Simulation summary

At the r2SCAN+rVV10 level, the band of the bend of NH bonded to Hf and Si (one mode per cell) at the reacting site after the step N-H* + Hf(NEtMe)4 → N-Hf(NEtMe)3* + HNEtMe on β-Si3N4(0001) with 6.0 NH2 and 6.0 NH per nm² (1.5 nm² cell) (remark: such values missed their lab check in r2SCAN+rVV10; the product may have lower forms) shows a harmonic wavenumber of 977 cm-1. According to HISS, an oxygen divacancy (VO–VO) in InGaZnO4 in P2/m (with its cations ordered, on the O site with 3 In + 1 Zn neighbours at a mean 2.12 Å and the O site with 3 In + 1 Zn neighbours at a mean 2.12 Å, net spin 1 μB at charge +1 and 0 μB at charge 0, in a metastable form at charge 0) (remark: one charge is never the lowest (negative U); such values missed their lab check) has a vertical photoionization energy (electron release from charge 0) of 1.57 eV and a vertical emission energy if radiative (hole capture at charge 0) of 2.47 eV. According to r2SCAN+rVV10, RP-phase Ca3Ti2O7 (stress-free, space group Cmc21, the ideal Ruddlesden-Popper cell's axes a ≤ b) (remark: not checked against measurements) has a mean bond angle at the anions that join octahedra of 156.2 degrees and a largest deviation of a cell angle from 90° of 0.4 degrees. At the ωB97M-V//ωB97X-D3(BJ) level, the abstraction reaction SiHCl3 + CH3 → SiCl3 + CH4 in the gas phase (remark: this method missed its lab check on activation energies) shows an activation enthalpy at 298 K (from separated reactants, doublet path) of 23.6 kJ/mol. According to r2SCAN+rVV10 with HSE06 band edges, Ni on W's site in 2H-WSe2 in P63/mmc (remark: a charge may not be stable; a further charge may be stable; this method missed its lab check) has a lowest stable charge of -2 e. According to transition-state theory on rev-vdW-DF2//r2SCAN+rVV10, the reaction MoF6 → MoF5* + F* at a full inhibitor layer of bis(dimethylamino)dimethylsilane (bound by SiMe2(NMe2)2 → SiC4H12N* + C2H6N*; 1.3 per nm²) on bare W(110) (1.48 nm² cell, gas at 10 Pa) (remark: not checked against measurements; an unconfirmed saddle; other bonds change too; the inhibitors move aside, over an unknown barrier; with estimated vibrations) has a log10 of the rate constant of the reaction from the adsorbed state in s⁻¹ (400 °C) of 12.5. At the scalar-relativistic ωB97M-V level, a single gas-phase pair of neutral B and Sc atoms (lowest electronic state found, relative to the separate atoms) (remark: not checked against measurements) shows an interaction energy (1.4 Å apart) of 2.547 eV, an interaction energy (1.5 Å apart) of 1.251 eV, an interaction energy (1.6 Å apart) of 0.391 eV and an interaction energy (1.8 Å apart) of -0.979 eV. At the HSE06 ΔSCF on r2SCAN+rVV10 geometries level, a C atom (bonded to 3 H and C; one of 4 alike) of gaseous diisopropyltellurium (Te(iPr)2) (isolated molecule) (remark: its lab check passed, but lacked some of these elements) shows a core-level C 1s binding energy (from the vacuum level, calibrated to one measured line) of 290.46 eV and a core-level C 1s binding-energy shift (relative to C bonded to 4 H in gaseous CH4) of -0.38 eV.